Calculated properties

| Formula | System | Method | Remark | Effective correlation energy U for defect charge q = +1 [eV] |
|---|---|---|---|---|
| near-interface oxygen interstitial in SiO2/4H-SiC(1-100) | amorphous SiO2 layer, 0.1 Å away from interface 2, bonded to 3 silicon atom(s) when the charge is +2 and 2 when it is -2 | HISS | one site in one model; includes a wider rearrangement of the stack; the defect moves or rebonds away from this site; its depth differs with its charge; the same calculation in HSE06 missed its lab check | 0.41 |